bare W(110) surface, S atom (bonded to 4 W of the surface) of reacted COS (split into CO (on W) and S (on W)), adsorbed at a surface density of 0.88 × 10¹⁴ per cm²
functional: RPBE ΔSCF on r²SCAN+rVV10 geometries
remark: its lab check passed, but had no case like this; other products may be lower
core-level S 2p3/2 binding energy (from the Fermi level, calibrated to one measured line): 161.96 eV

zinc-blende ZnS(110), with one H2S for each top Zn, a third of them split into SH and H, surface S atom (bonded to 3 Zn; accepting an H bond from N, accepting an H bond from S; 2.0 Å below the adsorbate-free surface's top heavy atom) beside reacted NH3 (turned into NH4 (with H from the slab, with no bond to the surface)), coverage 0.82 per nm²
functional: PBEsol ΔSCF on r²SCAN+rVV10 geometries
remark: its lab check passed, but had no case like this; the surface is metastable, as it has a lower form; other products may be lower
core-level S 2p3/2 binding energy (from the vacuum level of the adsorbate-free surface, calibrated to one measured line): 166.25 eV
core-level S 2p3/2 binding-energy shift (relative to the substrate's own line): -0.23 eV